DFT results

Task: estimate the PBEsol result for Ba2ZnO3 (C2/c, #15).
Answer: mean electron effective mass 0.36 m_e

Task: estimate the PET-OMat-S (machine-learned potential) result for Mg7ZnSeTe7 (Pmm2, #25).
Answer: shear modulus (Hill average) 12.37 GPa, Young's modulus (Hill average) 33.31 GPa, highest zone-centre vibration of the computed cell 282.8 cm⁻¹, energy of mixing from Mg8SeTe7 and Zn8SeTe7 in the Pmm2 structure 4.737 meV/atom, Poisson's ratio (Hill average) 0.346 and longitudinal speed of sound in a polycrystal 3.714 km/s

Q: What does rev-vdW-DF2 give for a neutral Sn self-interstitial in Pb6CdSnS8 (P2/m, #10) (periodic cell with 32 atoms)?
A: The calculated gap between filled and empty levels is 0.000 eV.

Q: What does BLYP give for Ag substituting for Pd in Sr2PdNiAs4 (Pm) (1 in 4) (remark: doubtful: it includes the strain energy of another functional's geometry)?
A: The substitution energy is 0.91 eV.

Q: What does TM give for Ag2IrF6 (P-31m)?
A: The density of states within about 0.4 eV of the Fermi level is 0.597 states/eV per atom, the spin polarisation near the Fermi level is -51.07 % and the largest spin moment on one atom is 0.646 μB.

Task: estimate the HSE06 result for Tl2ZrCl4Br2 (C2/m, #12).
Answer: calculated smallest direct gap 4.297 eV and hole mass (harmonic mean over directions) 1.577 m_e

Q: What does HSE06 give for the (001) surface of Ni6Cu5Al (Immm) (10.7 Å film)?
A: The density of states within about 0.2 eV of the Fermi level is 0.427 states/eV per atom.

Q: What does PBEsol give for a (100)-oriented film of Rh2InSn (slab thickness ca. 9 Å, Miller indices {110} in the underlying cubic lattice, Ga substitution at the outermost In positions)?
A: The density of states within about 0.2 eV of the Fermi level is 0.597 states/eV per atom.